DFT results

crystal  space group  method  remark  formation energy from the elements [eV atom⁻¹]
YNbO₄  P2/c  RPBE  doubtful: it includes the strain energy of another functional's geometry  -3.1